{"formula": "Ti₃Ga₂Al₃", "sg": "Pmmm, #47", "xc": "r2SCAN", "absorptive part ε_2 of the interband dielectric function averaged from 800 to 2500 nm": 31}
{"formula": "CoPt₅Cu₄", "sg": "P4/mmm, #123", "xc": "r2SCAN", "absorptive part ε_2 of the interband dielectric function averaged from 800 to 2500 nm": 46}
{"formula": "Ba₃Ga₃Ge₂", "sg": "Cmcm, #63", "xc": "r2SCAN", "absorptive part ε_2 of the interband dielectric function averaged from 800 to 2500 nm": 19}
{"formula": "Tb2Al3Si2", "sg": "C2/m", "xc": "r2SCAN", "absorptive part ε_2 of the interband dielectric function averaged from 800 to 2500 nm": 31}
{"formula": "ScHfSb2", "sg": "R-3m", "xc": "r2SCAN", "absorptive part ε_2 of the interband dielectric function averaged from 800 to 2500 nm": 12}
{"formula": "YRhIrB2", "sg": "I-4m2", "xc": "r2SCAN", "absorptive part ε_2 of the interband dielectric function averaged from 800 to 2500 nm": 15}
{"formula": "La₄Ir₂S", "sg": "C2/m, #12", "xc": "r2SCAN", "absorptive part ε_2 of the interband dielectric function averaged from 800 to 2500 nm": 23}
{"formula": "Y₃AlSi₃", "sg": "Cmcm, #63", "xc": "r2SCAN", "absorptive part ε_2 of the interband dielectric function averaged from 800 to 2500 nm": 19}
{"formula": "Pt₉Zn₂Sn", "sg": "P4/mmm, #123", "xc": "r2SCAN", "absorptive part ε_2 of the interband dielectric function averaged from 800 to 2500 nm": 32}
{"formula": "Ni₃IrGe₂", "sg": "Pmc2₁, #26", "xc": "r2SCAN", "absorptive part ε_2 of the interband dielectric function averaged from 800 to 2500 nm": 42}
{"formula": "La2CuGa3", "sg": "Pmm2", "xc": "r2SCAN", "absorptive part ε_2 of the interband dielectric function averaged from 800 to 2500 nm": 34}
{"formula": "Zr₆InAl", "sg": "P4/mmm, #123", "xc": "r2SCAN", "absorptive part ε_2 of the interband dielectric function averaged from 800 to 2500 nm": 50}
{"formula": "BaScBi2", "sg": "C2/m", "xc": "r2SCAN+rVV10", "absorptive part ε_2 of the interband dielectric function averaged from 800 to 2500 nm": 5.8}
{"formula": "PdCuAu₂", "sg": "P4/mmm, #123", "xc": "r2SCAN", "absorptive part ε_2 of the interband dielectric function averaged from 800 to 2500 nm": 16}
{"formula": "La₃Pd₃In₂Sn", "sg": "Amm2, #38", "xc": "r2SCAN", "absorptive part ε_2 of the interband dielectric function averaged from 800 to 2500 nm": 30}
{"formula": "Ba₂GaN", "sg": "Pnma, #62", "xc": "r2SCAN+rVV10", "absorptive part ε_2 of the interband dielectric function averaged from 800 to 2500 nm": 16}